DFT results

Compound	Symmetry	Case	Method	Remark	Result
zinc-blende InP	F$\bar{4}$3m, No. 216	P-Se pair (P$_{\mathrm{In}}$–Se$_{\mathrm{P}}$), charge +1, C3v symmetry, local vibrational mode: the 5th highest of 5, in a phonon gap	r2SCAN	-	fraction of the mode's kinetic energy localized on the defect's P atom 0.61; mode kinetic energy fraction on the largest contributor of the 3 P neighbors 2.27 Å from the defect's P 0.07; weight in the mode's kinetic energy distribution (KED) of a single P at 2.27 Å from the defect P, 2nd highest of 3 such atoms 0.07; fraction of the mode's kinetic energy on one P atom 2.27 Å from the defect P (3rd largest among 3 such atoms) 0.06; mode KE fraction on one nearby Se 0.04; tilt of the defect P atom's oscillation direction away from ⟨111⟩ 1 °
diamond-cubic Ge	Fd-3m	As on Ge's site next to Si on Ge's site, at the measured lattice, charge +1, C3v symmetry, local vibrational mode: the highest of 2, 2-fold degenerate	r2SCAN	-	fraction of the mode's kinetic energy localized on the defect's Si atom 0.80; kinetic energy fraction of the mode localised on the largest contributor of the 3 Ge neighbours at 2.41 Å from the defect Si 0.06; mode KE fraction on one Ge at 2.41 Å from defect Si (2nd highest of 3 values) 0.06; fraction of the mode's kinetic energy on a Ge atom 2.41 Å from the defect's Si atom (3rd largest fraction among 3 such atoms) 0.06
CuAu-I ordered InGaAs$_{2}$	-	S-H pair (S$_{\mathrm{As}}$–H$_{\mathrm{i}}$), In and Ga in alternate (001) planes (the real alloy is mostly random), charge 0, Cs symmetry, local vibrational mode: the 3rd highest of 5, a bend or wag of H across its bond to Ga	r2SCAN	-	fraction of the mode's kinetic energy localized on the defect's H atom 0.99; tilt of the defect H atom's oscillation direction away from the c-axis 40 °
theta-Al$_{2}$O$_{3}$	-	H interstitial (H$_{\mathrm{i}}$), charge -1, Cs symmetry, local vibrational mode: the 2nd highest of 3	r2SCAN	-	fraction of the mode's kinetic energy localized on the defect's H atom 0.97
wurtzite GaN	P63mc	B on Ga's site next to a vacancy of N, charge +1, C3v symmetry, local vibrational mode: the 2nd highest of 5, mostly of atoms other than the defect's B	r2SCAN	-	proportion of the vibrational mode's kinetic energy carried by an N neighbour 1.53 Å away from the B of the defect (greatest share of 3 such neighbours) 0.31; KE(N)/KE(mode) for N at 1.53 Å from defect B (2nd highest ratio of 3 such atoms) 0.31; mode kinetic energy fraction on N at 1.53 Å from the defect B atom (3rd highest value among 3 such neighbors) 0.30
4H-SiC	-	defect pair of vanadium at the Si position and interstitial C, 4H polytype, charge +1, C3v symmetry, local vibrational mode: the only one, mainly a stretch of C-C	r2SCAN	the ground state's spin is unsure	fraction of the mode's kinetic energy localized on the defect's C atom 0.60; modal kinetic energy fraction (one C at 1.32 Å from the defect C) 0.39; tilt of the defect C atom's oscillation direction away from the c-axis 0 °
ZB GaAs	-	C interstitial (C$_{\mathrm{i}}$), charge +1, C2v symmetry, local vibrational mode: the highest of 2, mainly a stretch of Ga-C	r2SCAN	-	fraction of the mode's kinetic energy localized on the defect's C atom 0.90; kinetic energy distribution (KED) fraction for one gallium atom 1.89 Å from the defect's carbon 0.09; tilt of the defect C atom's oscillation direction away from ⟨100⟩ 3 °